1. wurtzite GaN, point defect Hg_Ga, charge +1, spin 1, about Cs symmetry, nucleus: Ga with 4 N at 1.93 to 1.95 Å, 3.91 Å from the atom with the most spin, mean of 2 alike: PBEsol on HSE06 geometries (remark: the isotropic part lacks core polarization) Fermi contact term for ⁶⁹Ga -12.2 MHz, axial hyperfine coupling constant b of ⁶⁹Ga (with A∥ = a + 2b) 1.22 MHz
2. β-Ga2O3 in C2/m, Al on Ga's site next to Ca on Ga's site, charge 0, spin 1/2, on the Ga site with 6 O at a mean 2.00 Å and the Ga site with 6 O at a mean 2.00 Å, about C1 symmetry, nucleus: Ga with 4 O at 1.83 to 1.87 Å, 4.19 Å from the atom with the most spin: DFT-HSE06 (remark: the isotropic part lacks core polarization) Fermi contact term for ⁶⁹Ga -7.60 MHz, axial hyperfine coupling constant b of ⁶⁹Ga (with A∥ = a + 2b) 1.73 MHz